First-principles data

LaI2, sheet by PW91 -> DOS near EF (about ±0.2 eV) 0.412 states/eV per atom
ordered ZnS₀.₅Se₀.₅ in R3̄m, #166 by PBEsol -> DOS near EF (about ±0.2 eV) 0.208 states/eV per atom
Co₂Ru₂SiGe in P6̄m2, #187, pressurized to 4 GPa by revPBE -> DOS near EF (about ±0.2 eV) 1.385 states/eV per atom, maximum site-projected spin moment 0.000 Bohr magnetons
Al, pressurized to 9 GPa by PBEsol -> DOS near EF (about ±0.2 eV) 0.354 states/eV per atom, mean Fermi velocity ⟨vF⟩ 14.81 10⁵ m/s
γ-TiAl in P4/mmm, #123 by optB88-vdW -> DOS near EF (about ±0.2 eV) 0.893 states/eV per atom, mean Fermi velocity ⟨vF⟩ 3.705 10⁵ m/s, isotropic shear modulus μ (Hill approximation) 66.73 GPa, VRH Young's modulus 167.5 GPa, elastic stiffness c11 193.4 GPa, elastic stiffness c12 66.31 GPa; vs lab value: TiAl (γ, P4/mmm): shear modulus = 70.1 GPa, Young's modulus = 170 GPa (approximate value)
rock salt VN by BLYP -> DOS near EF (about ±0.2 eV) 0.948 states/eV per atom, mean Fermi velocity ⟨vF⟩ 3.916 10⁵ m/s
hexagonal Ni₃N by PBE -> DOS near EF (about ±0.2 eV) 0.596 states/eV per atom
MoReTe4 in P-6m2, at 3 GPa by r2SCAN+rVV10 -> DOS near EF (about ±0.2 eV) 0.553 states/eV per atom
InBSb2 in R3m by TPSS -> DOS near EF (about ±0.2 eV) 0.210 states/eV per atom, mean Fermi velocity ⟨vF⟩ 4.520 10⁵ m/s
CdAs in Fm-3m by LAK -> DOS near EF (about ±0.2 eV) 0.574 states/eV per atom, mean Fermi velocity ⟨vF⟩ 8.406 10⁵ m/s
Pd₆GeSi₂ in P6̄, #174 by PBEsol (remark: doubtful: the k-mesh, or the interpolation on it, may be too coarse) -> DOS near EF (about ±0.2 eV) 0.213 states/eV per atom
Mg₄OsN₄ in P4̄3m, #215 by LDA -> DOS near EF (about ±0.2 eV) 0.839 states/eV per atom
Ti₂NbTa₂C₅ in Imm2, #44 by r2SCAN -> DOS near EF (about ±0.2 eV) 0.312 states/eV per atom
VSnSe₄ in P3̄m1, #164, at the lattice parameters of TaSnSe₄ by PBE+D3(BJ) -> DOS near EF (about ±0.2 eV) 0.434 states/eV per atom, spin polarization near the Fermi level 69.75 %, maximum site-projected spin moment 1.290 Bohr magnetons
Cr₃Ge in Pm3̄n, #223, -3% axial strain in the [110] direction by LDA -> DOS near EF (about ±0.2 eV) 0.730 states/eV per atom
HfZrTiN₃ in P3m1, #156, (0001) biaxial strain, ε = -1.5% by PBEsol (remark: doubtful: the k-mesh, or the interpolation on it, may be too coarse) -> DOS near EF (about ±0.2 eV) 0.333 states/eV per atom
L12 PtNi₃ in Pm3̄m, #221 by LDA -> DOS near EF (about ±0.2 eV) 1.644 states/eV per atom, spin polarization near the Fermi level -58.77 %, maximum site-projected spin moment 0.629 Bohr magnetons
Nb3W3Al2 in Pmm2 by LDA -> DOS near EF (about ±0.2 eV) 0.863 states/eV per atom
PbVGe₂ in P4̄m2, #115, at the lattice parameters of PbSiGe₂ by PBEsol -> DOS near EF (about ±0.2 eV) 0.760 states/eV per atom, mean Fermi velocity ⟨vF⟩ 3.027 10⁵ m/s, spin polarization near the Fermi level 42.15 %, maximum site-projected spin moment 0.638 Bohr magnetons
CuAlPBr, sheet, +0.5% biaxial strain in its plane by r2SCAN -> DOS near EF (about ±0.2 eV) 0.473 states/eV per atom
Ti₂CuAl in Cmmm, #65, pressurized to 2 GPa by PBEsol -> DOS near EF (about ±0.2 eV) 1.028 states/eV per atom, mean Fermi velocity ⟨vF⟩ 3.053 10⁵ m/s
NiCu in P6̄m2, #187, at the lattice parameters of NiPt by PBEsol (remark: doubtful) -> DOS near EF (about ±0.2 eV) 1.104 states/eV per atom, spin polarization near the Fermi level -33.85 %, Drude plasma energy ħω_p along the c axis 3.680 eV
GaNbTe₂ in P3̄m1, #164 by PBE -> DOS near EF (about ±0.2 eV) 0.358 states/eV per atom, mean Fermi velocity ⟨vF⟩ 3.622 10⁵ m/s
Ba₂RuNbO₆ in P4/mmm, #123 by PW91 -> DOS near EF (about ±0.2 eV) 0.248 states/eV per atom, spin polarization near the Fermi level -42.06 %, maximum site-projected spin moment 0.988 Bohr magnetons